We ran rev-vdW-DF2//r2SCAN+rVV10 on the reaction PH2* + H* → PH* + H2(g) (elimination from an adsorbed fragment; the group's H leaves with the other site's H) at two neighbouring rebonded atoms at a step's foot (Si-PH2 and Si-H) on otherwise H-passivated Si(001)-2×1 surface with rebonded SB steps (A = 4.73 nm² per surface cell) (remark: not checked against measurements; the saddle may be that of another motion) and found that its ΔE‡ is 2.31 eV.

We ran r2SCAN+rVV10 on the reaction O-H* + O-Zr(NMe2)3* → (O)2Zr(NMe2)2* + HNMe2 (later ligand exchange; following O-H* + Zr(NMe2)4 → O-Zr(NMe2)3* + HNMe2; the grafted Zr is bonded to one O of the surface) on amorphous SiO2 with 4.1 OH/nm² (A = 1.45 nm² per surface cell) (remark: this method missed its lab check on barriers; may be largely strain; one patch of a glass that a learned potential made) and found that its ΔE‡ is 0.10 eV.